{"formula": "triclinic C₁₁H₇Co₂N₃O₇", "sg": "P1̄, No. 2", "xc": "r2SCAN+rVV10", "shear modulus [GPa]": 20.6, "elastic modulus [GPa]": 53.1, "Poisson ratio (ν)": 0.29, "D_calc [g/cm^3]": 2.31, "B [GPa]": 31.5, "universal anisotropy index A^U": 3.4}
{"formula": "cubic PdInGe", "sg": "F4̄3m, No. 216", "xc": "DFT-r2SCAN", "n(Ge 4s) per atom summed over filled states": 1.5, "centre of gravity of the occupied Ge 4s states with respect to the Fermi energy [eV]": -8.28, "n(Ge 4p) per atom summed over filled states": 2.6, "centre of gravity of the occupied Ge 4p states with respect to the Fermi energy [eV]": -3.31}
{"formula": "KAuPuSe3", "sg": "Cmcm", "xc": "r2SCAN+rVV10 shifted to the HSE06 gap", "calculated offset of the absorption onset above the band gap [eV]": 0.32, "direct absorption edge (α = 10 μm⁻¹) [eV]": 1.29, "ideal solar cell efficiency η (thickness L = 0.5 μm, direct absorption) [%]": 11.9}
{"formula": "tetragonal Na₆ZrO₅", "sg": "I4mm, No. 107", "xc": "DFT-r2SCAN", "effective mass of electrons [m0]": 0.48}
{"formula": "trigonal Ti₃VAl₂C₂", "sg": "P3m1, No. 156", "xc": "DFT-r2SCAN", "titanium 3d density of states at the Fermi energy per eV per titanium atom": 0.62, "vanadium 3d density of states at the Fermi energy per eV per vanadium atom": 1.12, "aluminum 3p density of states at the Fermi energy per eV per aluminum atom": 0.11, "carbon 2p density of states at the Fermi energy per eV per carbon atom": 0.026}
{"formula": "cubic RbUS₃", "sg": "Pm3̄m, No. 221", "xc": "r2SCAN+rVV10", "average Rb Bader charge [e]": 0.85, "average U Bader charge [e]": 2.17, "average S Bader charge [e]": -1.00}
{"formula": "tetragonal Ba₄HfTi₃O₁₂", "sg": "I4mm, No. 107", "xc": "r2SCAN+SOC", "hole-band spin splitting [meV]": 0.00, "SOC-induced conduction-band spin splitting [meV]": 0.00}
{"formula": "tetragonal CaCuRhF₆", "sg": "P4₂nm, No. 102", "xc": "DFT-r2SCAN", "mean Bader atomic volume of calcium [Å^3]": 11.8, "mean Bader atomic volume of copper [Å^3]": 11.2, "mean Bader atomic volume of rhodium [Å^3]": 12.9, "mean Bader atomic volume of fluorine [Å^3]": 14.1}
{"formula": "orthorhombic La₂Te₂S", "sg": "Ibam, No. 72", "xc": "r2SCAN+SOC", "hole-band spin splitting [meV]": 0.00, "valence-band linear Rashba/Dresselhaus spin-splitting coefficient [eV Å]": 0.00, "SOC-induced conduction-band spin splitting [meV]": 0.00, "spin-splitting parameter α of the conduction band [eV Å]": 0.00}
{"formula": "BiTe2Br4", "sg": "P-1", "xc": "r2SCAN+rVV10", "bulk modulus K [GPa]": 17}
{"formula": "orthorhombic CrMnFe₂", "sg": "Immm, No. 71", "xc": "DFT-r2SCAN", "ε2 at 3 eV excluding the intraband (Drude) term": 22, "ε2 at 5 eV excluding the intraband (Drude) term": 7.7}
{"formula": "Sr3Ag2Sn2", "sg": "Pbcm", "xc": "DFT-r2SCAN", "ΔEf [eV atom⁻¹]": -0.6}
{"formula": "monoclinic potassium tetrafluoropalladate(II)", "sg": "C2/m, No. 12", "xc": "DFT-r2SCAN", "ΔEf [eV atom⁻¹]": -2.4}
{"formula": "Zr3Fe8Ga", "sg": "P3m1", "xc": "DFT-r2SCAN", "Ga-site Vzz [×10²¹ V/m²]": -0.67, "ηQ(Ga)": 0.00, "Ga NQCC (absolute value) [MHz]": 2.75, "highest-frequency Ga NQR line [MHz]": 1.38}
{"formula": "rhombohedral Zr₂B", "sg": "R3m, No. 160", "xc": "DFT-r2SCAN", "ε′(633 nm)": -4.3, "imaginary part of the dielectric constant at a wavelength of 633 nm": 21}
{"formula": "monoclinic Y₄RuIr", "sg": "P2₁/c, No. 14", "xc": "DFT-r2SCAN", "mean atomic volume [A^3/atom]": 26}
{"formula": "orthorhombic Ba₂SrGa₂Sn₂", "sg": "Immm, No. 71", "xc": "DFT-r2SCAN", "width of the hyperbolic region [eV]": 0.22, "mean ε2 over 800–2500 nm (interband only, no Drude term)": 11}
{"formula": "monoclinic CuNiP₂O₇", "sg": "C2, No. 5", "xc": "r2SCAN+U shifted to the HSE06 gap", "principal refractive index at 589 nm (32° from a)": 1.71, "n(589 nm) at 48° from c": 1.83, "RI at 589 nm (along b)": 1.85}
{"formula": "orthorhombic MgCu₅Zn₂", "sg": "Immm, No. 71", "xc": "DFT-r2SCAN", "ΔEf [eV atom⁻¹]": 0.0}
{"formula": "Sc2Nb2C3", "sg": "C2/m", "xc": "DFT-r2SCAN", "ε2 at 3 eV excluding the intraband (Drude) term": 13, "ε2 at 5 eV excluding the intraband (Drude) term": 9.7}
{"formula": "rhombohedral RaCo₂(AsO₄)₂", "sg": "R3̄, No. 148", "xc": "r2SCAN+U", "E above hull [meV atom⁻¹]": 0.0, "D_calc [g/cm^3]": 5.83, "formation enthalpy with spin-orbit coupling [eV atom⁻¹]": -1.848}
{"formula": "monoclinic Mg₆In₂Ga", "sg": "C2/m, No. 12", "xc": "DFT-r2SCAN", "reflectance (λ = 450 nm) [%]": 87, "reflectance (λ = 550 nm) [%]": 86, "reflectance (λ = 633 nm) [%]": 86, "reflectance (λ = 650 nm) [%]": 86}
{"formula": "orthorhombic YPtAu₂", "sg": "Cmcm, No. 63", "xc": "DFT-r2SCAN", "product of resistivity and electron mean free path along the least favourable axis [×10⁻¹⁶ Ω m²]": 37.4}
{"formula": "hexagonal Sc₆CuSb₂", "sg": "P6̄2m, No. 189", "xc": "DFT-r2SCAN", "ΔEf [eV atom⁻¹]": -0.6}